Crystal & Method & Remark & Neutral defect formation energy (Mo-rich, F from F2 gas) [eV] & Neutral defect formation energy (S-rich, F from F2 gas) [eV] \\
\hline
substitutional F on one S site with an adjacent S vacancy on the opposite side of free-standing monolayer 2H-MoS2 & r2SCAN+rVV10 & a lower bound, as the guest's own compounds aren't counted; not checked against measurements & -0.78 & 2.00 \\